Within DFT (r2SCAN), TaFe2 (space group P63/mmc) is found to have a rms displacement at 298 K (Ta, c) of 0.065 Å, a rms displacement at 298 K (Ta, perpendicular to c) of 0.065 Å, a rms displacement at 298 K (Fe, c) of 0.060 Å and a rms displacement at 298 K (Fe, perpendicular to c) of 0.061 Å.
K2PdP2 (space group Cmcm) was studied in r²SCAN+rVV10, where its rms displacement at 298 K (P, a) equals 0.130 Å, its rms displacement at 298 K (P, b) equals 0.135 Å and its rms displacement at 298 K (P, c) equals 0.124 Å.
Ba3 Co1 O6 Sc1 (space group R$\bar{3}$c) was studied in r²SCAN+U, where its rms displacement at 298 K (Ba, c) equals 0.077 Å, its rms displacement at 298 K (Ba, perpendicular to c) equals 0.075 Å, its rms displacement at 298 K (Co, c) equals 0.057 Å, its rms displacement at 298 K (Co, perpendicular to c) equals 0.061 Å, its rms displacement at 298 K (Sc, c) equals 0.063 Å and its rms displacement at 298 K (Sc, perpendicular to c) equals 0.064 Å.
Within DFT (r2SCAN), Al1 Mg1 O5 P1 (space group P2$_{1}$/c) is found to have a rms displacement at 298 K (Mg, a) of 0.084 Å, a rms displacement at 298 K (Mg, b) of 0.075 Å, a rms displacement at 298 K (Mg, c) of 0.079 Å, a rms displacement at 298 K (Al, a) of 0.067 Å, a rms displacement at 298 K (Al, b) of 0.069 Å and a rms displacement at 298 K (Al, c) of 0.071 Å.